{"formula": "rhombohedral Ca₄Ag₂Ga", "sg": "R3̄m", "case": "(101̄1) surface, 4.4 Å thick layer", "xc": "r²SCAN+D3(BJ)", "DOS near EF (about ±0.2 eV) [states/eV per atom]": 0.807}
{"formula": "orthorhombic TaIr₅", "sg": "Cmmm", "xc": "HSE03", "DOS near EF (about ±0.2 eV) [states/eV per atom]": 0.440}
{"formula": "rhombohedral MgPd₄Sn₂", "sg": "R3̄m", "xc": "r²SCAN+SOC", "DOS near EF (about ±0.2 eV) [states/eV per atom]": 0.445}
{"formula": "tetragonal LaYBC₂", "sg": "I4mm", "case": "(100) surface, 11.2 Å thick layer", "xc": "WC", "DOS near EF (about ±0.2 eV) [states/eV per atom]": 0.488}
{"formula": "orthorhombic Au₃CuGa₂", "sg": "Pmmn", "case": "(010) surface, 10.7 Å thick layer", "xc": "AM05", "DOS near EF (about ±0.2 eV) [states/eV per atom]": 0.324}
{"formula": "V4SnC2Se", "sg": "P-6m2", "case": "(11-20) surface, 4.6 Å film", "xc": "DFT-PBEsol", "DOS near EF (about ±0.2 eV) [states/eV per atom]": 0.795}
{"formula": "CuO", "sg": "I4/m", "xc": "optPBE-vdW", "DOS near EF (about ±0.2 eV) [states/eV per atom]": 0.561}
{"formula": "inverse Heusler Fe₂CoAl", "case": "(110) surface, 4.0 Å thick layer", "xc": "optB88-vdW", "DOS near EF (about ±0.2 eV) [states/eV per atom]": 0.985, "degree of spin polarisation around EF [%]": -42.91, "largest local magnetic moment (spin contribution) [μB]": 2.434}
{"formula": "tetragonal CaTaGe", "sg": "P4/nmm", "case": "(101) surface, 7.2 Å thick layer", "xc": "AM05", "DOS near EF (about ±0.2 eV) [states/eV per atom]": 0.684}
{"formula": "monoclinic La₆CO₅", "sg": "C2/m", "case": "(010) surface, 5.5 Å thick layer", "xc": "r²SCAN+D3(BJ)-ATM", "DOS near EF (about ±0.2 eV) [states/eV per atom]": 0.833}
{"formula": "Sc2FeC2", "sg": "C2/m", "xc": "DFT-HSE06", "DOS near EF (about ±0.2 eV) [states/eV per atom]": 0.306, "degree of spin polarisation around EF [%]": -22.67, "largest local magnetic moment (spin contribution) [μB]": 2.299}
{"formula": "trigonal Mg₂B", "sg": "P3̄m1", "case": "(112̄0) surface, 7.8 Å thick layer", "xc": "MGGAC", "remark": "doubtful", "DOS near EF (about ±0.2 eV) [states/eV per atom]": 0.268}
{"formula": "YZrZn₂", "case": "(110)-oriented film, ≈7-Å-thick layer with the outermost Y substituted by Dy, indices in the ordered crystal's lattice basis", "xc": "DFT-PBEsol", "DOS near EF (about ±0.2 eV) [states/eV per atom]": 1.959, "degree of spin polarisation around EF [%]": -50.16, "largest local magnetic moment (spin contribution) [μB]": 4.571}
{"formula": "rhombohedral Sr₂P", "sg": "R3̄m", "case": "(112̄0) surface, 11.1 Å thick layer", "xc": "r²SCAN+rVV10", "DOS near EF (about ±0.2 eV) [states/eV per atom]": 0.333}
{"formula": "hexagonal Zr₂Co₃Al", "sg": "P6₃/mmc", "case": "(101̄0) surface, 8.7 Å thick layer", "xc": "DFT (LDA)", "DOS near EF (about ±0.2 eV) [states/eV per atom]": 1.113}
{"formula": "orthorhombic In₃AsS₂", "sg": "Immm", "case": "(010) surface, 11.1 Å thick layer", "xc": "DFT-r2SCAN", "remark": "doubtful", "DOS near EF (about ±0.2 eV) [states/eV per atom]": 0.186}
{"formula": "monoclinic NbSn₃S₈", "sg": "P2/m", "case": "two-dimensional crystal, 2 layers thick", "xc": "HSE06+D3(BJ)", "remark": "doubtful: the cells may differ in a second way, such as a distortion that only some of them made, so their differences needn't come from the stated change", "DOS near EF (about ±0.2 eV) [states/eV per atom]": 0.135}
{"formula": "monoclinic Au₈In", "sg": "C2/m", "case": "(100) surface, 8.6 Å thick layer", "xc": "DFT-PBEsol", "remark": "doubtful", "DOS near EF (about ±0.2 eV) [states/eV per atom]": 0.312}
{"formula": "rhombohedral Au₂SnSb", "sg": "R3̄m", "case": "(112̄0) surface, 14.2 Å thick layer", "xc": "SOGGA", "DOS near EF (about ±0.2 eV) [states/eV per atom]": 0.501}
{"formula": "orthorhombic MgRhIn₂", "sg": "Cmcm", "case": "(001) surface, 8.4 Å thick layer", "xc": "DFT-PBEsol", "DOS near EF (about ±0.2 eV) [states/eV per atom]": 0.524}
{"formula": "monoclinic MgSc₅Se₆", "sg": "C2/m", "case": "(010) surface, 11.5 Å thick layer", "xc": "DFT-PBEsol", "DOS near EF (about ±0.2 eV) [states/eV per atom]": 0.582}
{"formula": "PdIn₂", "case": "(111)-oriented film, ~7 Å thick, outermost In replaced by Zn", "xc": "DFT-HSE06", "remark": "doubtful", "DOS near EF (about ±0.2 eV) [states/eV per atom]": 0.304}
{"formula": "Heusler VRu₂Ga", "case": "(110) surface, 4.2 Å thick layer", "xc": "optB88-vdW", "DOS near EF (about ±0.2 eV) [states/eV per atom]": 0.905}
{"formula": "orthorhombic ScGaAl", "sg": "Pnma", "case": "(010) surface, 8.1 Å thick layer", "xc": "DFT-r2SCAN", "DOS near EF (about ±0.2 eV) [states/eV per atom]": 0.575}
{"formula": "trigonal IrCo", "sg": "P3̄m1", "case": "(101̄0) surface, 9.2 Å thick layer", "xc": "DFT (LDA)", "DOS near EF (about ±0.2 eV) [states/eV per atom]": 1.430, "degree of spin polarisation around EF [%]": -21.64, "largest local magnetic moment (spin contribution) [μB]": 1.725}
{"formula": "orthorhombic Sc₆Ru₅Co", "sg": "Immm", "case": "(001) surface, 20.0 Å thick layer", "xc": "DFT-PBEsol", "DOS near EF (about ±0.2 eV) [states/eV per atom]": 0.885}
{"formula": "PdNiSn4", "sg": "P21/c", "case": "(010) surface, 13.9 Å film", "xc": "DFT-PBEsol", "remark": "doubtful", "DOS near EF (about ±0.2 eV) [states/eV per atom]": 0.358}
{"formula": "rhombohedral AuCuSn₂", "sg": "R3̄", "case": "(112̄0) surface, 3.7 Å thick layer", "xc": "r²SCAN+SOC", "DOS near EF (about ±0.2 eV) [states/eV per atom]": 0.573}
{"formula": "rhombohedral V₃AgS₆", "sg": "R3̄", "case": "(112̄0) surface, 8.2 Å thick layer", "xc": "vdW-DF-cx", "remark": "doubtful: the cells may differ in a second way, such as a distortion that only some of them made, so their differences needn't come from the stated change", "DOS near EF (about ±0.2 eV) [states/eV per atom]": 0.523}
{"formula": "ScZnIn", "sg": "P-62m", "xc": "r²SCAN+SOC", "DOS near EF (about ±0.2 eV) [states/eV per atom]": 0.647}
{"formula": "hexagonal Ca₂Pd₆As₃", "sg": "P6̄2m", "case": "(101̄0) surface, 6.3 Å thick layer", "xc": "DFT-r2SCAN", "DOS near EF (about ±0.2 eV) [states/eV per atom]": 0.679}
{"formula": "orthorhombic CoTeBr", "sg": "Pmmn", "case": "two-dimensional crystal, 2 layers thick", "xc": "MVS", "DOS near EF (about ±0.2 eV) [states/eV per atom]": 0.374, "degree of spin polarisation around EF [%]": -17.56, "largest local magnetic moment (spin contribution) [μB]": 0.374}